Calculated properties

| formula | case | functional | remark | result |
|---|---|---|---|---|
| amorphous 10:1:1 indium-gallium-zinc oxide | hydroxyl's H at interstitial H (charge -1; with two electrons trapped on metals) | LAK on r2SCAN geometries | such values missed their lab check, which had only other elements; a learned potential made the glass; most sites may ionize in a larger cell; some sites aren't minima in HSE06; most sites include a lasting rearrangement of the glass; most sites are probably less stable than at charge +1 | size of the quadrupole coupling C_Q of ²H (mean over the 7 sites where its O is bonded to 3 In) 0.258 MHz |
| low-density a-InGaZnO4 (ρ = 5.24 g/cm³) | H on metal at an O vacancy holding one H (charge +1) | r²SCAN | such values missed their lab check, which had only other elements; a learned potential made the glass; some sites aren't minima in HSE06; some sites include a lasting rearrangement of the glass | size of the quadrupole coupling C_Q of ²H (mean over the 7 sites where it's bonded to 1 Ga and 1 Zn) 0.081 MHz; size of the quadrupole coupling C_Q of ²H (mean over the 3 sites where it's bonded to 2 In) 0.058 MHz; size of the quadrupole coupling C_Q of ²H (mean over the 7 sites where it's bonded to 1 In and 1 Zn) 0.055 MHz |
| amorphous 1:2:1 indium-gallium-zinc oxide | hydroxyl's H at interstitial H (charge +1) | HSE06 on r2SCAN geometries | such values missed their lab check, which had only other elements; a learned potential made the glass; some sites include a lasting rearrangement of the glass | ²H quadrupole coupling e²qQ/h (C_Q), average magnitude over 15 sites 0.256 MHz; magnitude of the ²H NQCC C_Q, lowest of 15 sites 0.183 MHz; max. absolute ²H QCC (C_Q, 15 sites) 0.311 MHz; ²H NQCC (C_Q) magnitude scatter (1σ, N = 15 sites) 0.037 MHz |
| amorphous Ga-Zn oxide (Ga:Zn = 5:1) | H on metal at interstitial H (charge -1) | LAK on r2SCAN geometries | such values missed their lab check, which had only other elements; a learned potential made the glass; some sites include a lasting rearrangement of the glass; most sites probably have a lower form | ²H quadrupole coupling e²qQ/h (C_Q), average magnitude over 8 sites 0.076 MHz; magnitude of the ²H NQCC C_Q, lowest of 8 sites 0.040 MHz; max. absolute ²H QCC (C_Q, 8 sites) 0.119 MHz; ²H NQCC (C_Q) magnitude scatter (1σ, N = 8 sites) 0.024 MHz |
| amorphous 2:3:1 indium-gallium-zinc oxide | H on metal at an O vacancy holding one H (charge -1; with two electrons trapped on metals) | LAK on r2SCAN geometries | such values missed their lab check, which had only other elements; a learned potential made the glass; most sites may ionize in a larger cell; some sites include a lasting rearrangement of the glass; most sites are probably less stable than at charge +1 | ²H quadrupole coupling e²qQ/h (C_Q), average magnitude over 6 sites 0.091 MHz; magnitude of the ²H NQCC C_Q, lowest of 6 sites 0.072 MHz; max. absolute ²H QCC (C_Q, 6 sites) 0.114 MHz; ²H NQCC (C_Q) magnitude scatter (1σ, N = 6 sites) 0.015 MHz |
| amorphous 4:1:1 indium-gallium-zinc oxide | hydroxyl's H at an O vacancy holding two H (charge +2) | LAK on r2SCAN geometries | such values missed their lab check, which had only other elements; a learned potential made the glass; some sites include a lasting rearrangement of the glass | ²H quadrupole coupling e²qQ/h (C_Q), average magnitude over 4 sites 0.214 MHz; magnitude of the ²H NQCC C_Q, lowest of 4 sites 0.161 MHz; max. absolute ²H QCC (C_Q, 4 sites) 0.284 MHz; ²H NQCC (C_Q) magnitude scatter (1σ, N = 4 sites) 0.057 MHz |
| amorphous In-Ga-Zn oxide (In:Ga:Zn = 2:1:1) | H on metal at an O vacancy holding one H (charge +1) | r²SCAN | such values missed their lab check, which had only other elements; a learned potential made the glass; some sites include a lasting rearrangement of the glass | size of the quadrupole coupling C_Q of ²H (mean over the 4 sites where it's bonded to 2 In and 1 Zn) 0.030 MHz; size of the quadrupole coupling C_Q of ²H (mean over the 3 sites where it's bonded to 1 In and 1 Ga) 0.063 MHz |
| amorphous 5:1:3 indium-gallium-zinc oxide | hydroxyl's H at interstitial H (charge +1) | HSE06 on r2SCAN geometries | such values missed their lab check, which had only other elements; a learned potential made the glass; some sites aren't minima in HSE06; some sites include a lasting rearrangement of the glass | ²H quadrupole coupling e²qQ/h (C_Q), average magnitude over 16 sites 0.229 MHz; magnitude of the ²H NQCC C_Q, lowest of 16 sites 0.181 MHz; max. absolute ²H QCC (C_Q, 16 sites) 0.303 MHz; ²H NQCC (C_Q) magnitude scatter (1σ, N = 16 sites) 0.048 MHz; site-averaged ²H NMR quadrupolar coupling magnitude C_Q (6 sites whose oxygen is bonded to 2 indium and 1 zinc neighbours) 0.248 MHz; size of the quadrupole coupling C_Q of ²H (mean over the 5 sites where its O is bonded to 3 In) 0.221 MHz |
| amorphous 3:1:1 indium-gallium-zinc oxide | H on metal at an O vacancy holding two H (charge +2) | r²SCAN | such values missed their lab check, which had only other elements; a learned potential made the glass | ²H quadrupole coupling e²qQ/h (C_Q), average magnitude over 4 sites 0.054 MHz; magnitude of the ²H NQCC C_Q, lowest of 4 sites 0.038 MHz; max. absolute ²H QCC (C_Q, 4 sites) 0.060 MHz; ²H NQCC (C_Q) magnitude scatter (1σ, N = 4 sites) 0.010 MHz |
| amorphous Ga-Zn oxide (Ga:Zn = 1:5) | hydroxyl's H at interstitial H (charge +1) | r²SCAN | such values missed their lab check, which had only other elements; a learned potential made the glass; some sites include a lasting rearrangement of the glass | ²H quadrupole coupling e²qQ/h (C_Q), average magnitude over 8 sites 0.260 MHz; magnitude of the ²H NQCC C_Q, lowest of 8 sites 0.187 MHz; max. absolute ²H QCC (C_Q, 8 sites) 0.298 MHz; ²H NQCC (C_Q) magnitude scatter (1σ, N = 8 sites) 0.046 MHz |
| In-Zn-O in the amorphous phase (In:Zn at. ratio 1:1) | H on metal at an O vacancy holding two H (charge 0) | HSE06 on r2SCAN geometries | such values missed their lab check, which had only other elements; a learned potential made the glass; some sites include a lasting rearrangement of the glass | ²H quadrupole coupling e²qQ/h (C_Q), average magnitude over 8 sites 0.061 MHz; magnitude of the ²H NQCC C_Q, lowest of 8 sites 0.041 MHz; max. absolute ²H QCC (C_Q, 8 sites) 0.094 MHz; ²H NQCC (C_Q) magnitude scatter (1σ, N = 8 sites) 0.016 MHz |
| In-Ga-O in the amorphous phase (In:Ga at. ratio 2:1) | H on metal at an O vacancy holding one H (charge +1) | HSE06 on r2SCAN geometries | such values missed their lab check, which had only other elements; a learned potential made the glass; some sites include a lasting rearrangement of the glass | ²H quadrupole coupling e²qQ/h (C_Q), average magnitude over 5 sites 0.057 MHz; magnitude of the ²H NQCC C_Q, lowest of 5 sites 0.037 MHz; max. absolute ²H QCC (C_Q, 5 sites) 0.074 MHz; ²H NQCC (C_Q) magnitude scatter (1σ, N = 5 sites) 0.015 MHz |
| amorphous 1:1:2 indium-gallium-zinc oxide | hydroxyl's H at an O vacancy holding two H (charge +2) | LAK on r2SCAN geometries | such values missed their lab check, which had only other elements; a learned potential made the glass; some sites include a lasting rearrangement of the glass | ²H quadrupole coupling e²qQ/h (C_Q), average magnitude over 5 sites 0.244 MHz; magnitude of the ²H NQCC C_Q, lowest of 5 sites 0.201 MHz; max. absolute ²H QCC (C_Q, 5 sites) 0.300 MHz; ²H NQCC (C_Q) magnitude scatter (1σ, N = 5 sites) 0.043 MHz |
| amorphous 4:2:3 indium-gallium-zinc oxide | hydroxyl's H at interstitial H (charge -1; with two electrons trapped on metals) | HSE06 on r2SCAN geometries | such values missed their lab check, which had only other elements; a learned potential made the glass; most sites may ionize in a larger cell; some sites include a lasting rearrangement of the glass; most sites are probably less stable than at charge +1 | site-averaged ²H NMR quadrupolar coupling magnitude C_Q (5 sites whose oxygen is bonded to 2 indium and 1 zinc neighbours) 0.236 MHz; size of the quadrupole coupling C_Q of ²H (mean over the 3 sites where its O is bonded to 3 In) 0.225 MHz; site-averaged ²H NMR quadrupolar coupling magnitude C_Q (4 sites whose oxygen is bonded to 1 indium and 2 zinc neighbours) 0.255 MHz |
| In-Ga-O in the amorphous phase (In:Ga at. ratio 1:1) | hydroxyl's H at interstitial H (charge -1; with two electrons trapped on metals) | LAK on r2SCAN geometries | such values missed their lab check, which had only other elements; a learned potential made the glass; some sites may ionize in a larger cell; some sites aren't minima in HSE06; most sites include a lasting rearrangement of the glass; most sites are probably less stable than at charge +1 | ²H quadrupole coupling e²qQ/h (C_Q), average magnitude over 16 sites 0.225 MHz; magnitude of the ²H NQCC C_Q, lowest of 16 sites 0.154 MHz; max. absolute ²H QCC (C_Q, 16 sites) 0.285 MHz; ²H NQCC (C_Q) magnitude scatter (1σ, N = 16 sites) 0.039 MHz; site-averaged ²H NMR quadrupolar coupling magnitude C_Q (3 sites whose oxygen is bonded to 2 indium and 1 gallium neighbours) 0.216 MHz; size of the quadrupole coupling C_Q of ²H (mean over the 4 sites where its O is bonded to 3 In) 0.257 MHz |
| amorphous 1:1:4 indium-gallium-zinc oxide | hydroxyl's H at interstitial H (charge +1) | LAK on r2SCAN geometries | such values missed their lab check, which had only other elements; a learned potential made the glass; some sites include a lasting rearrangement of the glass | size of the quadrupole coupling C_Q of ²H (mean over the 3 sites where its O is bonded to 3 Zn) 0.218 MHz |